Simulation summary

Compound  Symmetry  Case  Functional  Remark  Result
V5W2  R-3m  -  HISS  -  average DOS within approximately ±0.2 eV of the Fermi level 0.850 states/eV per atom
Ag4Cu5  I4/m  using the Pd5Ag4 cell parameters  PBEsol  -  average DOS within approximately ±0.2 eV of the Fermi level 0.318 states/eV per atom
Ir3Sc2Ti2  R-3m  uniaxial strain ε = -1.5% along [1-100]  PBEsol  -  average DOS within approximately ±0.2 eV of the Fermi level 0.469 states/eV per atom; E_strained − E_unstrained 2.432 meV atom⁻¹; σ_uniaxial (tensile > 0) -2.888 GPa
beta-chromium heminitride  -  under 4 GPa pressure  TASK  -  average DOS within approximately ±0.2 eV of the Fermi level 0.966 states/eV per atom
A15 niobium-three-tin  -  +1% (001) biaxial strain  LAK  -  average DOS within approximately ±0.2 eV of the Fermi level 1.198 states/eV per atom
C2SbSnZr4  P-6m2  -  r²SCAN  -  average DOS within approximately ±0.2 eV of the Fermi level 0.470 states/eV per atom
ordered PuAs0.75P0.25  Pm-3m  +1.5% (001) biaxial strain  PBEsol  -  average DOS within approximately ±0.2 eV of the Fermi level 3.656 states/eV per atom; spin polarisation in the vicinity of the Fermi level 98.12 %; largest atomic spin magnetic moment 4.649 Bohr magnetons; E_strained − E_unstrained 8.022 meV atom⁻¹; mean in-plane stress σ∥ (positive = tensile) 3.344 GPa
HfTi3Si4  Pmmm  -3% uniaxial strain along [100], other dimensions held  PBEsol  doubtful: the differences between the cells may be largely numerical noise or rounding  average DOS within approximately ±0.2 eV of the Fermi level 0.562 states/eV per atom
Nb4TaC5  I4/m  -  LDA  -  average DOS within approximately ±0.2 eV of the Fermi level 0.366 states/eV per atom
Hf2W7  P-3m1  -  PBEsol+SOC  -  average DOS within approximately ±0.2 eV of the Fermi level 0.636 states/eV per atom
CrPd3  I4/mmm  -  PBEsol+SOC  -  average DOS within approximately ±0.2 eV of the Fermi level 1.320 states/eV per atom; largest atomic spin magnetic moment 2.729 Bohr magnetons; largest orbital moment magnitude on any atom 0.033 Bohr magnetons
Mg2O3Pd  Immm  [100]–[010] shear strain: +6.75%  LAK  -  average DOS within approximately ±0.2 eV of the Fermi level 0.580 states/eV per atom
Al4TaZr  F-43m  -  MGGAC  -  average DOS within approximately ±0.2 eV of the Fermi level 0.417 states/eV per atom
Ru8V  I4/mmm  using the VNi8 cell parameters  PBEsol  -  average DOS within approximately ±0.2 eV of the Fermi level 0.807 states/eV per atom
Rh4CuAl5  P4/mmm  +1.2% biaxial strain in the (001) plane  WC  doubtful  average DOS within approximately ±0.2 eV of the Fermi level 0.290 states/eV per atom
titanium(II) oxide  P-62m  -  r²SCAN  -  average DOS within approximately ±0.2 eV of the Fermi level 0.111 states/eV per atom; arithmetic mean of the Voigt and Reuss shear moduli 142.7 GPa; VRH Young's modulus 355.3 GPa; C11 409.9 GPa; C12 139.8 GPa; C13 143.3 GPa
CdCo2In2MgNi2  P-4m2  under 4 GPa pressure  LDA  -  average DOS within approximately ±0.2 eV of the Fermi level 0.522 states/eV per atom; largest atomic spin magnetic moment 0.000 Bohr magnetons; spin polarisation in the vicinity of the Fermi level 7.03 %
Ni3Ti  P63/mmc  -  r²SCAN  -  average DOS within approximately ±0.2 eV of the Fermi level 0.303 states/eV per atom; energy difference ΔE with respect to the I4/mmm phase -49.86 meV atom⁻¹
WC-type NbN  P-6m2  +3% shear strain between [11-20] and [1-100]  LAK  -  average DOS within approximately ±0.2 eV of the Fermi level 0.056 states/eV per atom; E_strained − E_unstrained 5.972 meV atom⁻¹; σ_shear 5.755 GPa
Si2TiW  Pmn21  -1.2% (010) biaxial strain  PBEsol  -  average DOS within approximately ±0.2 eV of the Fermi level 0.536 states/eV per atom; E_strained − E_unstrained 4.576 meV atom⁻¹; mean in-plane stress σ∥ (positive = tensile) -4.037 GPa
AlSn4Tl3  Cmmm  -  HSE06  doubtful  average DOS within approximately ±0.2 eV of the Fermi level 0.368 states/eV per atom
Ge3Nb2Zr2  C2/m  -  HISS+SOC  -  average DOS within approximately ±0.2 eV of the Fermi level 0.327 states/eV per atom
IrRu3Zr2  R-3m  +0.75% (0001) biaxial strain  WC  doubtful: the average over energy may be far from the value at the Fermi level itself, and can even change the other way  average DOS within approximately ±0.2 eV of the Fermi level 1.162 states/eV per atom
TaW7  C2/m  +1.6% uniaxial strain along [100]  r²SCAN  -  average DOS within approximately ±0.2 eV of the Fermi level 0.354 states/eV per atom; E_strained − E_unstrained 4.463 meV atom⁻¹; σ_uniaxial (tensile > 0) 5.458 GPa